{"formula": "AuAlS2", "sg": "#72", "xc": "r²SCAN+D3(BJ)", "average electron effective mass [m_e]": 0.33}
{"formula": "SnGeS3", "sg": "#14", "case": "2D form, 2-layer slab", "xc": "rVV10", "average electron effective mass [m_e]": 0.77}
{"formula": "NaSnF2Br", "sg": "#11", "xc": "TASK", "remark": "doubtful", "average electron effective mass [m_e]": 0.88}
{"formula": "WMo2Se3Te3", "sg": "#8", "case": "2D form, 1L nanosheet", "xc": "r²SCAN+D3(BJ)", "average electron effective mass [m_e]": 0.47}
{"formula": "MgNiO3", "sg": "R-3", "xc": "PBEsol", "remark": "doubtful", "average electron effective mass [m_e]": 4.07}
{"formula": "Pb8S4TeSe3", "case": "2D form", "xc": "PBEsol", "average electron effective mass [m_e]": 0.14}
{"formula": "Zr2Pt3Se10", "sg": "#12", "xc": "SG4", "remark": "doubtful", "average electron effective mass [m_e]": 0.57}
{"formula": "MnSn2O2Cl2", "sg": "#12", "xc": "HSE06", "remark": "not the ground state", "average electron effective mass [m_e]": 0.42}
{"formula": "LuInTeSe", "sg": "#8", "xc": "PBEsol", "average electron effective mass [m_e]": 0.45}
{"formula": "Ca2In2S5", "sg": "P-3m1", "xc": "r²SCAN+D3(BJ)", "average electron effective mass [m_e]": 0.23}
{"formula": "ordered In0.5Ga0.5S", "sg": "#15", "xc": "MGGAC", "average electron effective mass [m_e]": 0.27}
{"formula": "LiNbFeSn", "sg": "F-43m", "xc": "r2SCAN", "average electron effective mass [m_e]": 0.43}
{"formula": "Cu4C4N4Se3S", "sg": "R3m", "xc": "HSE06", "average electron effective mass [m_e]": 0.47}
{"formula": "Sr4PoS3", "sg": "#221", "xc": "PBEsol", "average electron effective mass [m_e]": 0.37}
{"formula": "BaSrZnSeO6", "sg": "#216", "xc": "LAK", "average electron effective mass [m_e]": 0.21}
{"formula": "K4Pd2Te3Se", "sg": "#8", "xc": "r2SCAN", "average electron effective mass [m_e]": 0.56}
{"formula": "ordered GeSe0.5Te0.5", "sg": "#26", "xc": "MS1", "average electron effective mass [m_e]": 0.24}
{"formula": "Sr3As2", "sg": "Immm", "xc": "r2SCAN", "average electron effective mass [m_e]": 0.19}
{"formula": "FrNaS", "sg": "#63", "xc": "TASK", "average electron effective mass [m_e]": 0.34}
{"formula": "MgP2", "sg": "#33", "xc": "GLLB-SC", "average electron effective mass [m_e]": 0.52}
{"formula": "Lu2ZrTiO7", "sg": "#74", "xc": "revTPSS", "average electron effective mass [m_e]": 0.65}
{"formula": "TeSO4", "sg": "Ima2", "xc": "r2SCAN", "average electron effective mass [m_e]": 0.64}
{"formula": "Mg2Hg2SeTe3", "sg": "#6", "xc": "vdW-DF3-opt2", "average electron effective mass [m_e]": 0.07}
{"formula": "PdGeS2Se", "sg": "#12", "xc": "vdW-DF-cx", "average electron effective mass [m_e]": 0.33}